Computed values

Task: estimate the scalar-relativistic ωB97M-V result for the isolated neutral Sb–Bi diatomic system (vs. Ecm, classical scattering on the repulsive part of V(r), lowest state found) (remark: not checked against measurements).
Answer: momentum-transfer cross section at 100 eV 6.10 Å², momentum-transfer cross section at 300 eV 4.03 Å², momentum-transfer cross section at 1000 eV 2.36 Å² and momentum-transfer cross section at 3000 eV 1.31 Å²

Task: estimate the scalar-relativistic Hartree-Fock result for the isolated neutral Si–Pd diatomic system (vs. Ecm, classical scattering on the repulsive part of V(r), lowest state found) (remark: not checked against measurements).
Answer: momentum-transfer cross section at 100 eV 3.62 Å², momentum-transfer cross section at 300 eV 2.28 Å², momentum-transfer cross section at 1000 eV 1.15 Å² and momentum-transfer cross section at 3000 eV 0.553 Å²

Q: What does scalar-relativistic CCSD(T) give for an isolated pair of neutral Ne and Ge atoms (lowest electronic state found, classical scattering by the repulsive part of the potential, by centre-of-mass energy) (remark: not checked against measurements; less sure, as one determinant describes the pair poorly)?
A: The momentum-transfer cross section at 300 eV is 1.63 Å², the momentum-transfer cross section at 1000 eV is 0.768 Å² and the momentum-transfer cross section at 3000 eV is 0.348 Å².

Q: What does scalar-relativistic Hartree-Fock give for the isolated neutral Ar–In diatomic system (vs. Ecm, classical scattering on the repulsive part of V(r), lowest state found) (remark: not checked against measurements)?
A: The momentum-transfer cross section at 100 eV is 4.51 Å², the momentum-transfer cross section at 300 eV is 2.61 Å², the momentum-transfer cross section at 1000 eV is 1.37 Å² and the momentum-transfer cross section at 3000 eV is 0.668 Å².

Q: What does scalar-relativistic MP2 give for an isolated pair of neutral Ar and La atoms (lowest electronic state found, classical scattering by the repulsive part of the potential, by centre-of-mass energy) (remark: not checked against measurements; less sure, as one determinant describes the pair poorly)?
A: The momentum-transfer cross section at 100 eV is 5.00 Å², the momentum-transfer cross section at 300 eV is 2.93 Å², the momentum-transfer cross section at 1000 eV is 1.44 Å² and the momentum-transfer cross section at 3000 eV is 0.705 Å².

Task: estimate the scalar-relativistic r2SCAN result for the isolated neutral Sr–Hf diatomic system (vs. Ecm, classical scattering on the repulsive part of V(r), lowest state found) (remark: not checked against measurements).
Answer: momentum-transfer cross section at 100 eV 5.09 Å², momentum-transfer cross section at 300 eV 3.23 Å², momentum-transfer cross section at 1000 eV 1.81 Å² and momentum-transfer cross section at 3000 eV 1.01 Å²

Q: What does scalar-relativistic r2SCAN give for the isolated neutral Tc–La diatomic system (vs. Ecm, classical scattering on the repulsive part of V(r), lowest state found) (remark: not checked against measurements)?
A: The momentum-transfer cross section at 100 eV is 5.00 Å², the momentum-transfer cross section at 300 eV is 3.41 Å², the momentum-transfer cross section at 1000 eV is 1.96 Å² and the momentum-transfer cross section at 3000 eV is 1.07 Å².

Task: estimate the scalar-relativistic r2SCAN result for the isolated neutral Nb–Hf diatomic system (vs. Ecm, classical scattering on the repulsive part of V(r), lowest state found) (remark: not checked against measurements).
Answer: momentum-transfer cross section at 100 eV 4.74 Å², momentum-transfer cross section at 300 eV 3.16 Å², momentum-transfer cross section at 1000 eV 1.86 Å² and momentum-transfer cross section at 3000 eV 1.04 Å²